{"formula": "CoSnF4", "sg": "P21/c", "xc": "r2SCAN+U+rVV10", "density [g/cm³]": 5.08, "energy above competing phases [meV/atom]": 9}